LAK on r2SCAN geometries gives a Zn atom (bonded to 4 O at 1.96 to 2.07 Å) in amorphous InGaZnO4 (defect-free, quenched sample 7) (remark: such values missed their lab check; a learned potential made the glass) a quadrupole coupling C_Q of ⁶⁷Zn of 24.0 MHz.

HSE06 on r2SCAN geometries gives a Zn atom (bonded to 3 O; to 4 O without the defect; 3.68 Å from the defect) at interstitial H (charge -1; as a hydroxyl; nearest metals Zn at 2.4 Å, In at 2.5 Å, Zn at 2.6 Å, In at 2.6 Å and Zn at 2.8 Å) in a-InZnO (In:Zn = 1:3) (remark: such values missed their lab check; a learned potential made the glass; metals trap two of the electrons, and in HSE06 such forms are almost never as stable as charge +1; includes a lasting rearrangement of the glass) a quadrupole coupling C_Q of ⁶⁷Zn of 10.5 MHz.

LAK on r2SCAN geometries predicts that a Zn atom (bonded to 4 O at 1.95 to 2.09 Å) in a-InGaZnO (In:Ga:Zn = 5:1:6) (defect-free, quenched sample 1) (remark: such values missed their lab check; a learned potential made the glass) has a quadrupole coupling C_Q of ⁶⁷Zn of 22.2 MHz.

HSE06 on r2SCAN geometries predicts that a Zn atom (bonded to 4 O at 1.94 to 2.04 Å) in amorphous In-Zn oxide (In:Zn = 1:5) (defect-free, quenched sample 2) (remark: such values missed their lab check; a learned potential made the glass) has a quadrupole coupling C_Q of ⁶⁷Zn of -17.9 MHz.

LAK on r2SCAN geometries predicts that a Zn atom (bonded to 5 O; 3.47 Å from the defect) at interstitial H (charge -1; as H on metal; nearest metals Zn at 1.7 Å, Zn at 1.7 Å, Ga at 2.6 Å, Zn at 2.7 Å and Ga at 3.0 Å) in amorphous In-Ga-Zn oxide (In:Ga:Zn = 1:3:6) (remark: such values missed their lab check; a learned potential made the glass; usually not the lowest form at this charge) has a quadrupole coupling C_Q of ⁶⁷Zn of -19.9 MHz.

r²SCAN predicts that a Zn atom (bonded to 4 O; 3.60 Å from the defect) at interstitial H (charge -1; as H on metal; nearest metals Zn at 1.7 Å, Zn at 1.8 Å, Zn at 2.4 Å, Zn at 2.6 Å and Zn at 2.6 Å) in a-InGaZnO (In:Ga:Zn = 1:1:4) (remark: such values missed their lab check; a learned potential made the glass; usually not the lowest form at this charge) has a quadrupole coupling C_Q of ⁶⁷Zn of 11.8 MHz and a field-gradient asymmetry η of 0.88.

LAK on r2SCAN geometries gives a Zn atom (bonded to 4 O; 2.93 Å from the defect) at interstitial H (charge -1; as H on metal; nearest metals In at 1.8 Å, Zn at 2.2 Å, Zn at 2.9 Å, Zn at 2.9 Å and Ga at 3.1 Å) in amorphous In-Ga-Zn oxide (In:Ga:Zn = 1:3:2) (remark: such values missed their lab check; a learned potential made the glass; usually not the lowest form at this charge; includes a lasting rearrangement of the glass) a quadrupole coupling C_Q of ⁶⁷Zn of 19.1 MHz.